Computed values

Calculations on Hf$_{2}$TiSe$_{6}$ [#148] with r2SCAN+D3(BJ)+SOC (remark: doubtful: it includes the strain energy of another functional's geometry) yield a formation energy from the elements of -1.46 eV atom⁻¹.

Calculations on NbVB2 [Amm2] with MACE-MPA-0 (machine-learned potential) yield a formation energy from the elements of -0.77 eV atom⁻¹.

With SevenNet-0+D3(BJ) (machine-learned potential), we obtain for Cd$_{2}$Hg$_{4}$SOTe$_{4}$ [#5] (remark: doubtful: it relaxed to a cell whose proportions differ from the given one's by over 8%) a formation energy from the elements of -0.25 eV atom⁻¹.

With r2SCAN meta-GGA, we obtain for SrMg6In2 [P4/mmm] a formation energy from the elements of -0.20 eV atom⁻¹.

With HSE06 hybrid DFT, we obtain for MgNi2Zn3 [P6/mmm] a formation energy from the elements of -0.17 eV atom⁻¹.

Calculations on Cu$_{2}$MgCl$_{4}$ [#111] with DFT-LDA yield a formation energy from the elements of -1.16 eV atom⁻¹.

Calculations on Fr$_{2}$CsCuF$_{6}$ [#225] with r2SCAN meta-GGA yield a formation energy from the elements of -2.53 eV atom⁻¹.

With r2SCAN meta-GGA, we obtain for CdBe$_{4}$Te$_{5}$ [#119] a formation energy from the elements of -0.45 eV atom⁻¹.

With DFT-LDA, we obtain for Al$_{3}$BP$_{4}$ [#115] a formation energy from the elements of -0.38 eV atom⁻¹.

Calculations on RbCs$_{2}$As [#225] with PET-MAD-S 1.6 (machine-learned potential) yield a formation energy from the elements of -0.34 eV atom⁻¹.

With AM05, we obtain for TiNbWN$_{3}$ [#174] (remark: doubtful: it includes the strain energy of another functional's geometry) a formation energy from the elements of -1.18 eV atom⁻¹.

With SCAN+rVV10, we obtain for Li$_{2}$CN$_{2}$ [#166] a formation energy from the elements of -0.85 eV atom⁻¹.

With r2SCAN+SOC, we obtain for AgAuCuVTe$_{4}$ [#16] a formation energy from the elements of -0.24 eV atom⁻¹.

With BEEF-vdW, we obtain for YPt2Cu [I4/mmm] a formation energy from the elements of -0.79 eV atom⁻¹.

Calculations on CoPS [#31] with MS2 (remark: doubtful: it includes the strain energy of another functional's geometry) yield a formation energy from the elements of -0.69 eV atom⁻¹.

Calculations on Mg2Zr2Hg [I4/mmm] with DFT (PBEsol) yield a formation energy from the elements of -0.10 eV atom⁻¹.